Formula, Symmetry, Functional, Shear modulus of elasticity [GPa], Young's modulus E [GPa]
hexagonal FeO₅ScZn₂, P6₃/mmc, r2SCAN+U, 59, 159